DFT results

Q: What does optB88-vdW//rev-vdW-DF2 give for the reaction Ru(dmbd)(CO)3* → Ru(dmbd)(CO)2* + CO* on Al/Ru-terminated RuAl(110) (dmbd: 2,3-dimethylbutadiene) (remark: the same calculation in rev-vdW-DF2 missed its lab check)?
A: The activation barrier from the adsorbed reactant is 0.05 eV and the energy of the transition state relative to the gas-phase reactant is -2.77 eV.

Task: estimate the rev-vdW-DF2 result for the reaction Al(N(CH3)2)(iPr-amd)* → Al(iPr-amd)* + N(CH3)2* on Al/Cu-terminated η2-CuAl(001) (axes b < c < a) (iPr-amd: N,N'-diisopropylacetamidinate) (remark: this method missed its lab check).
Answer: activation barrier from the adsorbed reactant 1.05 eV

Task: estimate the optB88-vdW//rev-vdW-DF2 result for the reaction ZrCpCl* → Zr(Cp)* + Cl* on Al-terminated D023-ZrAl3(110) (remark: the same calculation in rev-vdW-DF2 missed its lab check).
Answer: activation barrier from the adsorbed reactant 0.52 eV

Task: estimate the rev-vdW-DF2 result for *CH₃CH₂I → *C₂H₅ + *I on Rh(111) predosed with chlorine to 6.0 atoms nm⁻² (periodic surface cell of 1.01 square nanometres) (remark: this method missed its lab check on clean surfaces' barriers).
Answer: activation barrier from the adsorbed reactant 0.87 eV, reverse activation barrier from the separately adsorbed products 1.61 eV and energy of the transition state less that on the clean surface, both relative to the gas 0.80 eV

Task: estimate the optB88-vdW//rev-vdW-DF2 result for the elementary step CH₂N* → CH₂* + N* at the Co/Si-terminated (110) surface of CoSi₂ (remark: the same calculation in rev-vdW-DF2 missed its lab check).
Answer: activation barrier from the adsorbed reactant 1.31 eV

Q: What does rev-vdW-DF2 give for CH₃OH* → CH₃* + OH* on the Mo/Si-terminated tetragonal MoSi₂(110) surface (remark: this method missed its lab check)?
A: The activation barrier from the adsorbed reactant is 1.57 eV and the energy of the transition state relative to the gas-phase reactant is 0.70 eV.

Task: estimate the r2SCAN+rVV10//rev-vdW-DF2 result for Mo(CH₂CHCH₂)₃(CH₂CHCH)(ads) → Mo(CH₂CHCH₂)₃(ads) + CH₂CHCH(ads) on O-covered Mo(110), initial O coverage 9.1 atoms nm⁻² (periodic surface cell of 1.75 square nanometres) (remark: the same calculation in rev-vdW-DF2 missed its lab check on clean surfaces' barriers).
Answer: activation barrier from the adsorbed reactant 0.50 eV and reverse activation barrier from the separately adsorbed products 1.43 eV

Task: estimate the RPBE//rev-vdW-DF2 result for the reaction Ru(EtCp)(dmpd)* → Ru(EtCp)* + dmpd* on Ru(10-15) precovered with 5.9 O per nm² (1.69 nm² cell, dmpd: 2,4-dimethylpentadienyl) (remark: the layer rearranges into a higher form than its reference, and a lower one may exist; the barrier may be far too high, as the path may not begin at the reactant's lowest pose; the search may have missed a lower arrangement of the layer).
Answer: activation barrier from the adsorbed reactant 0.80 eV

Q: What does RPBE//rev-vdW-DF2 give for SiHBr₃* dissociation to SiBr₃* and H* on C54-phase TiSi₂(131) with mixed Si/Ti termination (indexed with a < b < c) (remark: it probably has a faster way to split)?
A: The activation barrier from the adsorbed reactant is 0.05 eV and the energy of the transition state relative to the gas-phase reactant is -0.12 eV.

Q: What does RPBE//rev-vdW-DF2 give for the reaction Hf(MeCp)(CH3)* → Hf(CH3)* + (MeCp)* on Hf/N-terminated HfN(100) (remark: DFT didn't follow the whole path)?
A: The activation barrier from the adsorbed reactant is 2.10 eV.

Q: What does optB88-vdW//rev-vdW-DF2 give for the reaction NiCp(NO)* → Ni(cyclo[CCHCHCHCH])(NO)* + H* on Ni/Si-terminated NiSi(111) precovered with 4.3 I per nm² (periodic surface cell of 1.16 square nanometres) (remark: the same calculation in rev-vdW-DF2 missed its lab check on clean surfaces' barriers; the layer rearranges into a higher form than its reference, and a lower one may exist; the barrier may be too high, as the path starts above the reactants' lowest state)?
A: The activation barrier from the adsorbed reactant is 2.22 eV.

Q: What does r2SCAN+rVV10//rev-vdW-DF2 give for cyclo[C(CH₃)CH₂CH₂CH₂CH₂]* → cyclo[C(CH₃)CH₂CH₂CH₂CH]* + H* on Ir(100) (remark: the same calculation in rev-vdW-DF2 missed its lab check)?
A: The activation barrier from the adsorbed reactant is 0.21 eV.

Task: estimate the RPBE//rev-vdW-DF2 result for the reaction Cu(dmap)2* → Cu(CH₃N(CH₃)CH₂C(CH₃)O)(dmap)* + H* on Al-terminated θ-CuAl₂(001) precovered with 2.7 C₂H₅ per nm² (1.83 nm² cell, dmap: 1-dimethylamino-2-propoxide) (remark: the surface itself rearranges; an adsorbed state may be short-lived; further bonds break past the saddle).
Answer: activation barrier from the adsorbed reactant 1.45 eV

Task: estimate the optB88-vdW//rev-vdW-DF2 result for the elementary step TiCl₃* → TiCl₂* + Cl* at the Si/Ti-terminated (0001) surface of Ti₅Si₃ (remark: the same calculation in rev-vdW-DF2 missed its lab check; the program warned about an electronic state).
Answer: activation barrier from the adsorbed reactant 0.37 eV

Task: estimate the RPBE//rev-vdW-DF2 result for the reaction Ni(cyclo[CCHCHCHCH])(Cp)* → Ni(Cp)* + cyclo[CCHCHCHCH]* on Al-terminated Ni2Al3(10-11) (remark: the barrier may be too low, as DFT didn't follow the whole path).
Answer: activation barrier from the adsorbed reactant 0.31 eV

Task: estimate the r2SCAN+rVV10//rev-vdW-DF2 result for the reaction SiH₃CH₃* → CH₃* + SiH₃* on Si-terminated tetragonal WSi₂(112) precovered with 18.5 W per nm² (periodic surface cell of 1.24 square nanometres) (remark: the same calculation in rev-vdW-DF2 missed its lab check on clean surfaces' barriers; an adsorbed state may be short-lived; it may split as it lands; the layer is metastable; only an estimate, as no saddle converged; further bonds break past the saddle; the top lies below the separated reactants or products).
Answer: activation barrier from the adsorbed reactant -0.02 eV

Task: estimate the RPBE//rev-vdW-DF2 result for the reaction Al(N(CH3)2)3* → Al(N(CH3)2)2* + N(CH3)2* on Al/Ni-terminated NiAl(110) precovered with 4.3 N(CH3)2 per nm² (periodic surface cell of 1.64 square nanometres) (remark: the barrier may be far too high, as the path may not begin at the reactant's lowest pose; the saddle has no imaginary mode on a rigid slab; the layer rearranges into a higher form than its reference, and a lower one may exist; the search may have missed a lower arrangement of the layer; the reactant is unbound in this method, so this means little).
Answer: activation barrier from the adsorbed reactant 5.52 eV